Calculated properties

1. GaAs in F-43m, under a constant hydrostatic pressure of 4 GPa, in tension along [111], other stresses relaxed, stress and strain counted from the hydrostatic state: DFT-r2SCAN distance between the Ga-As neighbours that the load stretches most (at 12.5% tensile strain) 2.642 Å, distance between the Ga-As neighbours that the load stretches most (at 15% tensile strain) 2.713 Å, distance between the Ga-As neighbours that the load stretches most (at 17.5% tensile strain) 2.798 Å, distance between the Ga-As neighbours that the load stretches most (at 20% tensile strain) 2.896 Å, distance between the Ga-As neighbours that the load stretches most (at 22.5% tensile strain) 3.016 Å